Computed values

Formula  Functional  Remark  Upper limit of log10 k∞ (k∞ in s⁻¹) at 200 °C  Upper limit of log10 k∞ (k∞ in s⁻¹) at 300 °C  Upper limit of log10 k∞ (k∞ in s⁻¹) at 400 °C
gas-phase reaction [GeMe2]2 → 2 GeMe2  a collision-limit estimate on ωB97M(2)//PBE0-D3(BJ)  not checked against measurements; a structure keeps a stray imaginary mode  1.9  4.8  6.8
gas-phase reaction [InMe2(OH)]2 → 2 InMe2(OH)  a collision-limit estimate on ωB97M(2)//PBE0-D3(BJ)  not checked against measurements  -2.3  1.6  4.4